{"compound": "single missing O atom in a stack of amorphous Al2O3 between two TiN(001) electrodes with 5.2 further O atoms per nm²", "system": "in a-Al2O3, 7.6 Å from the outermost atomic plane of the electrode at interface 1, coordinated by 3 Al, 8.6×10¹³ cm⁻²", "method": "LAK", "remark": "one site in one model; includes another atom's leaving its site; includes a wider rearrangement of the stack; a lone defect's would differ; not checked against measurements", "E^f at EF of the metal electrode, vs. O2 molecules [eV]": 3.99, "scavenging energy for moving this site's O to an interstitial site inside the electrode (negative = favourable) [eV]": 5.69, "scavenging energy for moving this site's O into an existing N vacancy in the electrode (negative = favourable) [eV]": -0.75, "O transfer energy from this site to the nearer interface (negative = favourable) [eV]": 1.38}
{"compound": "amorphous In-Ga-Zn oxide (In:Ga:Zn = 1:3:6)", "system": "Ga atom (bonded to 4 O; 3.85 Å from the defect) at an O vacancy holding two H (charge +2; as one H on metal and a hydroxyl; the missing O was bonded to 1 Ga and 3 Zn; nearest metals Ga at 1.8 Å, Zn at 2.1 Å, Zn at 2.3 Å, Zn at 2.8 Å and Zn at 3.3 Å)", "method": "LAK on r2SCAN geometries", "remark": "such values missed their lab check; a learned potential made the glass; the structure isn't a minimum in HSE06", "⁷¹Ga NMR quadrupolar coupling parameter C_Q [MHz]": 16.7}
{"compound": "SnH2(NCO)⁺ formation from gaseous SnH3(NCO)⁺ by neutral loss of H", "method": "ωB97M-V//ωB97X-D3(BJ)", "remark": "not checked against measurements", "ΔE of dissociation at 0 K [eV]": 0.82}
{"compound": "dissociative electron ionisation of isolated Nb(SH)3 (products: Nb(SH)2, SH⁺, 2 e⁻)", "method": "CCSD(T)//ωB97X-D3(BJ)", "remark": "not checked against measurements; the neutral has a lower form", "thermochemical reaction threshold ΔE(0 K) [eV]": 13.89}
{"compound": "the reaction acac* → CH3CCHC(CH3)O* + O* on Al/Ir-terminated IrAl(110)", "system": "acac: acetylacetonate", "method": "harmonic transition-state theory on optB88-vdW//rev-vdW-DF2", "remark": "the same calculation in rev-vdW-DF2 missed its lab check on barriers", "lg(k_fwd/s⁻¹) at 200 °C": 10.5, "lg(k_fwd/s⁻¹) at 300 °C": 10.9, "lg(k_fwd/s⁻¹) at 400 °C": 11.2, "log₁₀(k_−1/s⁻¹), reverse step, per site with θ = 1 for each reacting adsorbate, T = 300 °C": 7.1}
{"compound": "SiH3N(CH3)2* → N(CH3)2* + SiH3* reaction on silicon-terminated MnP-type RhSi(011) (axes b < a < c)", "method": "rev-vdW-DF2", "remark": "this method missed its lab check; it probably has a faster way to split", "reaction barrier measured from the adsorbed reactant [eV]": 0.69, "apparent activation energy relative to the gas-phase reactant [eV]": -1.07}
{"compound": "β-Si3N4", "space_group": "P63/m", "system": "vacancy of Si, charge -3, spin 1/2, about Cs symmetry, nucleus: N with 2 Si at 1.66 Å, 2.64 Å from the atom with the most spin", "method": "PBEsol on HSE06 geometries", "¹⁴N isotropic hyperfine coupling constant [MHz]": 39.1, "b(¹⁴N) in A∥ = a + 2b [MHz]": 8.03, "CQ(¹⁴N) [MHz]": -1.82, "net unpaired spin inside the atomic Voronoi polyhedron [electrons]": 0.175}
{"compound": "Ta(NMe2)5 adsorbed on α-cristobalite SiO2(101) with 2.4 OSiMe3 and 2.4 OH per nm²", "system": "adsorbed as the whole molecule, 0.61 per square nanometre", "method": "HSE06-D3//r2SCAN+rVV10", "remark": "not checked against measurements; one of several forms of this termination", "adsorption energy (negative if bound) [eV]": -0.75}
{"compound": "gaseous TiCp(OH)", "system": "name: (cyclopentadienyl)(hydroxo)titanium", "method": "ωB97M-V without VV10//ωB97X-D3(BJ)", "remark": "not checked against measurements", "isotropic static electronic polarizability [Å³]": 13.7}
{"compound": "TaC", "space_group": "Fm-3m", "system": "Ru on C's site", "method": "r2SCAN", "partial charge on ruthenium from Bader analysis [e]": -1.39, "magnetic moment on the Ru atom [μB]": 0.0, "relaxation volume [Å³]": 13.2, "d_min(Ru-Ta) [Å]": 2.42}
{"compound": "amorphous InGaZnO4 of low density (5.53 g/cm³)", "system": "O atom (bonded to 3 In and 1 Ga; 3.41 Å from the defect) at an O vacancy holding two H (charge +2; as one H on metal and a hydroxyl; the missing O was bonded to 1 In, 1 Ga and 1 Zn; nearest metals Zn at 1.9 Å, In at 2.1 Å, Ga at 2.7 Å, Zn at 3.4 Å and Zn at 3.4 Å)", "method": "r2SCAN", "remark": "such values missed their lab check; a learned potential made the glass", "C_Q(¹⁷O) [MHz]": 1.91, "EFG asymmetry parameter η": 0.78}
{"compound": "amorphous In-Zn-O with In:Zn = 5:1", "system": "In atom (neighbours O at 2.08, 2.11, 2.12, 2.22 and 2.24 Å; nearest metal In at 3.27 Å; 4.89 Å from the defect) at an O vacancy (charge +1; the missing O was bonded to 3 In and 1 Zn; nearest metals In at 1.7 Å, Zn at 2.4 Å, In at 2.7 Å, In at 2.9 Å and In at 2.9 Å)", "method": "HSE06 on r2SCAN geometries", "remark": "not checked against measurements; a learned potential made the glass; it may ionize in a larger cell; this method's Ga and In couplings were 30 to 70% too small in two measured radicals; the isotropic part lacks core polarization; this form is never the stable one in HSE06", "Fermi contact term for ¹¹⁵In [MHz]": 200, "principal value of A(¹¹⁵In) with the smallest magnitude [MHz]": 196, "¹¹⁵In HFCC (intermediate-magnitude principal component) [MHz]": 197, "A_max(¹¹⁵In) (hyperfine principal value of largest magnitude) [MHz]": 207}
{"compound": "dissociative ionization of gaseous Nb(O)H3 into NbH3 + O⁺ + 2 e⁻ by electron impact", "method": "ωB97M-V//ωB97X-D3(BJ)", "remark": "not checked against measurements; a structure keeps a stray imaginary mode", "thermochemical reaction threshold ΔE(0 K) [eV]": 21.55}
{"compound": "amorphous InGaZnO_x (In/Ga/Zn molar ratio 1/2/1)", "system": "Ga atom (bonded to 4 O; 2.89 Å from the defect) at interstitial H (charge +1; as a hydroxyl; nearest metals Ga at 2.3 Å, Zn at 2.4 Å, Ga at 2.5 Å, Zn at 2.7 Å and Ga at 2.9 Å)", "method": "r2SCAN", "remark": "such values missed their lab check; a learned potential made the glass", "⁷¹Ga NMR quadrupolar coupling parameter C_Q [MHz]": 31.9, "EFG asymmetry parameter η": 0.58}
{"compound": "gallium monoarsenide", "system": "Fe in an interstitial position, neutral defect with 2 unpaired electrons, concentration 1 × 10²⁰ cm⁻³", "method": "PBEsol (partly with r2SCAN force constants) + T-matrix and Boltzmann transport", "remark": "the same calculation in r2SCAN missed its lab check; leaves out scattering by the defect's spin or reorientation", "LTC at room temperature with the defect modelled as massless and altering only the interatomic force constants [W/m-K]": 23.8}
{"compound": "amorphous SiBCN with 8% H (modelled as Si28B24N54C8H10)", "system": "reaction Si-C + NH3 → Si-NH2 + H-C of one molecule with one Si-C bond, at one 1.77 Å bond picked for a low transition state and for a low product, with the attacked Si bonded to 2 N and 1 C, and the leaving C to 1 B and 2 Si at angles of 110° and 117° to the bond", "method": "r2SCAN+rVV10", "remark": "this method missed its lab check on reaction energies; the glass is a bond-switching model; other bonds change too; this glass's gap and easiest reactions may be those of defects; the attacked bond doesn't fully break", "overall reaction energy from the free gas molecule and guest-free glass to the product (negative if downhill) [eV]": -2.55}
{"compound": "Zr4Al3", "space_group": "P6/mmm, No. 191", "system": "C in an interstitial position", "method": "r2SCAN", "relaxation volume in a 189-site supercell [Å³]": 11.5, "minimum interatomic distance between the defect atom and Zr [Å]": 2.09, "Bader charge of the C defect atom [e]": -1.85}
{"compound": "reaction MoO2Cl(NH2)(g) → MoO2Cl(g) + NH2(g)", "method": "B2GP-PLYP-D3(BJ)//ωB97X-D3(BJ)", "remark": "not checked against measurements", "bond dissociation energy (BDE) at 0 K [eV]": 4.03}
{"compound": "o-HfO2 (Pbcn)", "system": "εxx = εyy = +2% referred to the polar phase's (001) plane, this phase's own lowest-energy orientation", "method": "LDA", "remark": "not checked against measurements", "shortest cell edge in the pseudocubic setting [Å]": 5.077, "intermediate axis length of the pseudocubic unit cell [Å]": 5.286, "longest pseudocubic lattice parameter [Å]": 5.470}
{"compound": "gas-phase dissociative electron attachment e⁻ + SeH(NHMe) → Se(NHMe) + H⁻", "method": "r2SCAN-D4//ωB97X-D3(BJ)", "remark": "not checked against measurements", "thermochemical reaction threshold ΔE(0 K) [eV]": 1.98}
{"compound": "bare Co(0001) slab", "system": "Si atom (in H5NSi3; bonded to 2 H and N, and to 3 Co of the surface; one of 2 alike) of reacted trisilylamine (split into H8NSi3 (on Co) and H (on Co)), 1.19 nm⁻² coverage", "method": "r2SCAN on r2SCAN+rVV10 geometries", "remark": "other products may be lower", "ground-state QTAIM charge of Si [e]": 2.05, "Bader atomic charge q(Si) in the core-hole final state, hole charge counted [e]": 1.14, "adsorbate's uptake of Bader electrons in response to core ionisation (overstates the charge transfer)": 1.18, "initial-state Si 2p3/2 CLS range over like atoms (max − min) [eV]": 0.19}
{"compound": "elemental ruthenium", "space_group": "P63/mmc, No. 194", "system": "freestanding 0.27 nm (11-20) film, number of atomic layers N = 2", "method": "r2SCAN", "remark": "this method missed its lab check on elements' work functions; magnetic here, unlike the bulk, perhaps spuriously", "Φ [eV]": 4.46}
{"compound": "gas-phase dissociation GeH2Et → GeHEt + H", "method": "r2SCAN-D4//ωB97X-D3(BJ)", "remark": "not checked against measurements", "bond dissociation energy (BDE) at 0 K [eV]": 2.53}
{"compound": "polar orthorhombic (Pca21) Hf0.5Zr0.5O2 with Te on 6.25% of the cation sites", "system": "stress-free, one quasi-random Hf15Zr15Te2O64 cell", "method": "LDA", "average clamped static dielectric constant": 24.1, "static dielectric constant along the long a axis at fixed strain": 22.1, "ε22^S (static)": 26.5, "clamped static relative permittivity along the polar axis c": 23.6}
{"compound": "diamond cubic Si", "space_group": "Fd-3m", "system": "C on Si's site next to N on Si's site, charge 0, spin 1/2, about C3v symmetry, nucleus: Si with 4 Si at 2.35 to 2.36 Å, 6.14 Å from the atom with the most spin, mean of 3 alike", "method": "PBEsol on HSE06 geometries", "remark": "sensitive to the k-mesh", "net unpaired spin inside the atomic Voronoi polyhedron [electrons]": 0.008}
{"compound": "Si2N2O", "space_group": "Cmc21", "system": "C on N's site, charge +1, C1 symmetry, atom: the defect's C, with 3 Si as neighbours", "method": "r2SCAN", "maximum eigenvalue of the atom's 3×3 on-site Hessian block (all other atoms frozen) [eV/Å²]": 33.1, "second-largest eigenvalue of the single-atom Hessian (all other atoms frozen) [eV/Å²]": 31.5, "on-site force constant along the softest direction (all other atoms fixed) [eV/Å²]": 9.73}
{"compound": "gaseous LiCp", "system": "name: (cyclopentadienyl)lithium", "method": "CCSD(T)//ωB97X-D3(BJ)", "remark": "not checked against measurements", "VIE [eV]": 8.07, "adiabatic ionisation energy [eV]": 7.61}
{"compound": "amorphous InGaZnO_x (In/Ga/Zn molar ratio 5/1/3)", "system": "In atom (bonded to 4 O and 1 H; to 5 O without the defect; 1.96 Å from the defect) at an O vacancy holding one H (charge +1; as H on metal; the missing O was bonded to 3 In and 1 Zn; nearest metals In at 2.0 Å, In at 2.2 Å, Zn at 2.2 Å, In at 2.7 Å and In at 3.5 Å)", "method": "r2SCAN", "remark": "not checked against measurements; a learned potential made the glass; without the cell's charged background, about 0.2 eV higher per unit of positive charge; with the core hole its sign may differ", "ΔEB(In 1s, initial state) with respect to the pristine-film In average [eV]": 0.61, "change in the atom's initial-state In 1s binding energy on introducing the defect [eV]": 0.45}
{"compound": "hydrolytic Zr–N bond scission by H2O in aqueous solution (oxidised zirconium nitride surface modelled as a ZrF3-NHZr(OH)3 cluster)", "system": "+3 explicit H2O, pure H2O, hydrolysis", "method": "PBE0-D3(BJ)/SMD//B3LYP-D4", "remark": "this method missed its lab check; the change with temperature is unreliable; the metal has fewer neighbors than in many solids, so may react far more easily than its film; the metal may hold too few waters; ωB97M-V's barriers on metals are below measured ones; forms with a further bridge, which can be much lower, were left out", "log10 of the reaction rate per bond in 1/s from the Eyring equation for pure water at 80 °C": 3.7, "log10 of the reaction rate per bond in 1/s from the Eyring equation for pure water at 160 °C": 5.4}
{"compound": "Hf0.5Zr0.5O2 (polar orthorhombic Pca2₁) doped with Al on 6.25% of the cation sublattice and charge-balanced by vacancies on 1.56% of O sites", "system": "(001)-oriented film at -3% epitaxial strain, biaxial, one Hf15Zr15Al2O63 special quasirandom structure, uniform switching through the Pbcm phase, oxygen ions passing through the cation planes", "method": "PBEsol", "remark": "not checked against measurements", "energy barrier for polarization reversal [meV per formula unit]": 101.2, "reaction energy of polarization switching, E_final − E_initial, without dopant rearrangement [meV per formula unit]": 13.6, "switched charge density along c divided by two (Ps) [μC/cm2]": 70.0}
{"compound": "gas-phase reaction CH3CHNC(CH3)NC(CH2)CH3 → CH3CHNCNC(CH2)CH3 + CH3", "method": "a collision-limit estimate on ωB97M-V//PBE0-D3(BJ) with Lindemann falloff", "remark": "not checked against measurements", "upper bound on the rate constant as log10(k/s⁻¹), 300 °C, 100 Pa N2": -12.0}
{"compound": "CH3N(CH2)NH2_ads on rhodium (111)", "method": "RPBE//rev-vdW-DF2", "remark": "the same calculation in rev-vdW-DF2 missed its lab check", "E_form (ref. CH4(g), NH3(g), H2(g)) [eV]": 3.82}